Simulation summary

Within HISS, Sr replacing Zr (Sr_Zr) in baddeleyite (ZrO₂) (N↑ − N↓ equivalent to 0 μB at q = 0 and 1 μB at q = -1, higher-lying local minimum at q = -1) (remark: one charge is never the lowest (negative U); from an extrapolated curve; such values missed their lab check) is found to have a ΔE_rel at q = 0, initial geometry q = -1 of 3.72 eV.

Within PBEsol on HSE06 geometries, the Ca–Be complex (Ca_Ga–Be_Ga) in β-Ga₂O₃ in C2/m, no. 12 (charge -1, spin 1/2, on the Ga site with 4 O at a mean 1.84 Å and the Ga site with 6 O at a mean 2.00 Å, about C1 symmetry, nucleus: Be with 4 O at 1.63 to 1.73 Å, part of the defect, 1.73 Å from the atom with the most spin) is found to have an A_iso(⁹Be) of 3.02 MHz, a ⁹Be dipolar HFC constant A_dip (A∥ = A_iso + 2A_dip) of -0.96 MHz, a ⁹Be quadrupole coupling constant of 0.56 MHz and a Voronoi spin population of the atom of -0.006 electrons.

Within HSE06 ΔSCF, an added F atom (bonded to 1 Si at 1.92 Å and 1 In at 2.19 Å with an angle of 100°; 1.4 Å into the amorphous SiO2 from the interface) at an O vacancy with added 2 F (charge 0; 1.8 Å into the amorphous SiO2 from the interface) in a stack of a-SiO₂/a-InGaZnO₄ stack (model 2) (remark: atoms' shifts narrowly missed their lab check; one small model of the interface) is found to have a F 1s BE vs. amorphous InGaZnO₄ VBM (calibrated to one measured line) of 682.03 eV.

Within RPBE on rescaled r2SCAN geometries, O bound to the N vacancy in tetragonal Ti₂CN in I4₁/amd, no. 141 (O coordinated by 6 Ti) (remark: not checked against measurements; the lowest interstitial has a host atom off its site, which may take a high barrier to reach; in the undisturbed crystal it would dissolve less, bind to vacancies much more strongly and perhaps move faster) is found to have an Eb of interstitial O to the vacancy (no ZPE, Eb > 0 for attraction) of 4.84 eV and a vacancy trap binding energy for the oxygen interstitial (attraction positive, r2SCAN ZPVE included) of 4.84 eV.

A Hf atom (in C8H25HfN4; bonded to 4 N, and to O of the surface) of reacted Hf(NMe2)4 (turned into C8H25HfN4 (with H from the slab, on O)) on hydroxylated wurtzite ZnO(10-10), with 3.0 terminal OH, 3.0 bridging OH and 3.0 H2O per nm² (coverage 0.75 per nm²) was studied in HSE06 ΔSCF on r2SCAN+rVV10 geometries (remark: its lab check passed, but had no case like this; its calibration, in a metal, may not carry over; other products may be lower; less sure for a transition metal in a compound), where its binding energy Eb of the hafnium 4f7/2 level with respect to the vacuum level of the surface without adsorbates (calibrated to one measured line) equals 20.19 eV.

The band of the antisymmetric C-H stretch of CH3 bonded to Si (6 modes per cell) at the reacting site after the step O-H* + SiMe3(NMe2) → O-SiMe3* + HNMe2 on (0001)-oriented β-Si₃N₄ with 6.0 OH and 6.0 NH surface species per nm² (1.5 nm² surface cell) was studied in DFT (PBEsol) (remark: not checked against measurements; the product may have lower forms; rough, from few k-points), where its in-plane infrared intensity Ix + Iy per cell equals 5.2 km/mol.

Within G0W0@ωB97X-D3(BJ)//ωB97X-D3(BJ), gaseous HfCpF (name: (cyclopentadienyl)fluorohafnium) (remark: not checked against measurements; spin-contaminated) is found to have a vertical ionization energy from occupied level 7 (counted from the HOMO, degenerate levels as one) of 14.7 eV, a vertical ionization energy from occupied level 8 (counted from the HOMO, degenerate levels as one) of 18.1 eV, a vertical ionization energy from occupied level 9 (counted from the HOMO, degenerate levels as one) of 18.5 eV, a vertical ionization energy from occupied level 10 (counted from the HOMO, degenerate levels as one) of 23.1 eV, a vertical ionization energy from occupied level 11 (counted from the HOMO, degenerate levels as one) of 27.5 eV and a vertical ionization energy from occupied level 12 (counted from the HOMO, degenerate levels as one) of 34.2 eV.

TiAl in P4/mmm (L10 structure, in compression along [001], other stresses relaxed) was studied in DFT (PBEsol) (remark: not checked against measurements; in r2SCAN an instability sets in before the peak), where its theoretical compressive strength at the first true-stress peak equals 9.82 GPa and its nominal compressive strain at the stress maximum equals 13 %.

A Zn atom (bonded to 4 O; 3.77 Å from the defect) at an O vacancy (charge 0; the missing O was bonded to 3 In; nearest metals In at 1.8 Å, In at 2.0 Å, In at 2.5 Å, Zn at 3.4 Å and Ga at 3.5 Å) in amorphous In-Ga-Zn oxide (In:Ga:Zn = 2:3:1) was studied in r2SCAN meta-GGA (remark: not checked against measurements; a learned potential made the glass; with the core hole its sign may differ), where its initial-state ΔBE(Zn 1s) vs. the Zn mean in the defect-free film equals 0.51 eV and its initial-state Zn 1s core-level shift (CLS) from the same atom's binding energy in the pristine structure equals 0.05 eV.

AlH(Me-amd) adsorbed on Al/Cu-terminated θ-CuAl2(101) (Me-amd: N,N'-dimethylacetamidinate) was studied in rev-vdW-DF2 (remark: this method missed its lab check), where its ΔEf [Al(s), CH₄(g), NH₃(g), H₂(g) reference] equals 2.63 eV.

Within DD-PBE0 on HSE06 geometries, the Si–Al complex (Si_Hf–Al_Hf) in orthorhombic hafnium oxide (HfO₂) in Pca2₁, no. 29 (charge 0, spin 1/2, about C1 symmetry, nucleus: Si with 4 O at 1.64 to 1.67 Å, part of the defect, 2.82 Å from the atom with the most spin) (remark: a lower, rearranged state exists; the electron may be partly the host's own; the isotropic part lacks core polarization) is found to have a ²⁹Si isotropic hyperfine coupling constant of 3.10 MHz and an anisotropic part b of the silicon-29 hyperfine interaction (where A∥ = a + 2b) of -0.34 MHz.

Within r2SCAN meta-GGA, germanium dangling bond with two Ge neighbors and one O neighbor, near the interface between Ge(001) and HfO₂ (0.4 Å into the Ge from interface 2, the lower (001) face of Ge against HfO2, total charge 0, reaction: Ge-H + H2O → Ge-OH + H2) (remark: one path at one site in one model; an end point may not be fully relaxed; may include a change elsewhere in the stack; the climb out of an intermediate well exceeds this barrier; more than one step, with one saddle converged; not checked against measurements) is found to have a backward barrier of 0.38 eV.

An O atom (bonded to 1 Si at 1.66 Å and 2 Ga at 1.93 to 2.02 Å; 2.9 Å from the defect's centre; 0.6 Å into the amorphous SiO2 from the interface at the Ga face (0001) of GaN) at an N vacancy with added F (charge +2; 1.4 Å into the GaN from the interface at the Ga face (0001) of GaN) in a stack of SiO₂/GaN (polar faces) was studied in PBEsol ΔSCF on HSE06 geometries (remark: atoms' shifts narrowly missed their lab check; one small model of the interface), where its oxygen 1s binding energy minus its average over the interior of the amorphous SiO₂ lacking the defect equals 0.58 eV, its O 1s binding energy shift due to initial-state effects, relative to the line averaged over the interior of the amorphous SiO₂ before the defect is introduced equals 1.94 eV and its total minus initial-state O 1s BE shift, both measured from the mean line inside the amorphous SiO₂ with the defect absent equals -1.36 eV.

Within r2SCAN meta-GGA, a Ga atom (bonded to 4 O; 3.94 Å from the defect) at an O vacancy (charge +2; the missing O was bonded to 3 In; nearest metals In at 2.3 Å, In at 2.6 Å, Ga at 2.9 Å, In at 3.3 Å and Ga at 3.4 Å) in amorphous In-Ga oxide (In:Ga = 2:1) (remark: such values missed their lab check; a learned potential made the glass) is found to have a nuclear quadrupole coupling constant C_Q of ⁷¹Ga of -17.2 MHz and an electric-field-gradient (EFG) asymmetry η of 0.13.

In substituting for As near the interface between HfO₂ and In-terminated InAs(001) (8.2 Å into the InAs from interface 1, the upper cation-terminated (001) face of InAs against HfO₂, site bonded to 4 In) was studied in HSE06 hybrid DFT (remark: one site in one model; this method missed its lab check), where its +1/0 trap level above the InAs valence band edge equals 0.23 eV, its energy from the +1/0 defect transition level up to the InAs CBM equals 0.02 eV, its trap energy ET − EV for the +1/0 transition, with respect to the a-HfO₂ valence band equals 2.79 eV and its (+1/0) charge transition level below the CBM of amorphous HfO₂ equals 2.77 eV.

Within r2SCAN+rVV10, a 5-atom Ir cluster on Si(111), with one CH3 on each top Si atom (lowest form found, unreacted with the surface) (remark: this method missed its lab check; may include a change of the surface itself; an atom lies within the surface; a much lower form counts as reacted only by a slightly stretched bond; includes the cost of raising sunken adatoms to the surface; rests on an intact structure that is metastable against reacting with the surface) is found to have a cluster binding energy per atom vs. separated adatoms on the surface (positive = bound) of -1.77 eV and an energy to remove one atom from the cluster as an isolated adatom of -0.77 eV.